DFT results

orthorhombic RbNbTeO6 (Imma, no. 74) / r2SCAN meta-GGA / conduction-band effective mass along c: 0.65 m₀ / electron effective mass me* along the a direction: 0.98 m₀ / effective electron mass in the b direction: 2.1 m₀